Computed values

TiPt2Al [P4/mmm, No. 123] / EAM (force field) (remark: doubtful: it relaxed to a cell whose proportions differ from the given one's by over 8%) / C44: 60.70 GPa / isotropic Poisson ratio (VRH): 0.381 / polycrystalline longitudinal elastic wave velocity v_l: 4.420 km s⁻¹ / transverse wave speed c_T in a polycrystalline solid: 1.936 km s⁻¹ / Debye temperature Θ_D from the average sound velocity: 260.7 K
ScHf3C2O2 [P3m1, No. 156] / MACE-MPA-0 (machine-learned potential) / C44: 21.13 GPa / isotropic Poisson ratio (VRH): 0.343
KGeP [R3m, No. 160] / PET-OMat-S (machine-learned potential) / C44: 18.60 GPa / isotropic Poisson ratio (VRH): 0.219 / polycrystalline longitudinal elastic wave velocity v_l: 4.585 km s⁻¹ / transverse wave speed c_T in a polycrystalline solid: 2.751 km s⁻¹ / Debye temperature Θ_D from the average sound velocity: 305.8 K
TaRhPtZn [I-4m2] / PET-OMat-S (machine-learned potential) / C44: 90.05 GPa / isotropic Poisson ratio (VRH): 0.340 / polycrystalline longitudinal elastic wave velocity v_l: 4.629 km s⁻¹ / transverse wave speed c_T in a polycrystalline solid: 2.280 km s⁻¹ / Debye temperature Θ_D from the average sound velocity: 307.6 K
CoNiMn2 [P-6m2, No. 187] / MACE-MPA-0 (machine-learned potential) / C44: 80.55 GPa / isotropic Poisson ratio (VRH): 0.267 / polycrystalline longitudinal elastic wave velocity v_l: 5.822 km s⁻¹ / transverse wave speed c_T in a polycrystalline solid: 3.282 km s⁻¹ / Debye temperature Θ_D from the average sound velocity: 493.4 K
ordered Ti1.5Zr0.5InC [P-3m1, No. 164] / PET-OMAD-S (machine-learned potential) / C44: 76.66 GPa / isotropic Poisson ratio (VRH): 0.222 / polycrystalline longitudinal elastic wave velocity v_l: 5.952 km s⁻¹ / transverse wave speed c_T in a polycrystalline solid: 3.558 km s⁻¹ / Debye temperature Θ_D from the average sound velocity: 470.7 K
Pt3Al4 [R-3m, No. 166] / SevenNet-l3i5 (machine-learned potential) / C44: 27.33 GPa / isotropic Poisson ratio (VRH): 0.417 / polycrystalline longitudinal elastic wave velocity v_l: 4.186 km s⁻¹ / transverse wave speed c_T in a polycrystalline solid: 1.580 km s⁻¹ / Debye temperature Θ_D from the average sound velocity: 213.0 K
Li3Zn [Fm-3m] / r²SCAN / C44: 20.36 GPa / isotropic Poisson ratio (VRH): 0.343
Sr2In [P-62m, No. 189] / WC / C44: 16.50 GPa / isotropic Poisson ratio (VRH): 0.313 / polycrystalline longitudinal elastic wave velocity v_l: 3.076 km s⁻¹ / transverse wave speed c_T in a polycrystalline solid: 1.604 km s⁻¹ / Debye temperature Θ_D from the average sound velocity: 158.6 K
ordered Al2Sn0.5Si0.5Te [I-4, No. 82] / PET-OMat-S (machine-learned potential) / C44: 30.24 GPa / isotropic Poisson ratio (VRH): 0.275 / polycrystalline longitudinal elastic wave velocity v_l: 4.636 km s⁻¹ / transverse wave speed c_T in a polycrystalline solid: 2.583 km s⁻¹ / Debye temperature Θ_D from the average sound velocity: 278.9 K
W6Cu7 [R-3m, No. 166] / PET-OMat-S (machine-learned potential) / C44: 80.52 GPa / isotropic Poisson ratio (VRH): 0.341 / polycrystalline longitudinal elastic wave velocity v_l: 4.806 km s⁻¹ / transverse wave speed c_T in a polycrystalline solid: 2.362 km s⁻¹ / Debye temperature Θ_D from the average sound velocity: 331.4 K
MoSeTe [P3m1] / rVV10 / C44: 9.39 GPa / isotropic Poisson ratio (VRH): 0.274